Computed values

According to a test of r2SCAN's magnetic order (no splitting calculated), Cu1 K1 Mn1 S2 (No. 119) has a HSE06-calculated average altermagnetic (AM) splitting of opposite-spin bands of 0.000 eV.
At the r2SCAN+rVV10 level, the Fe9 Ge4 Mn4 Nb4 Os3(10$\bar{1}$0) surface (No. 146) shows a γ$_{surf}$ of 2.65 J/m2.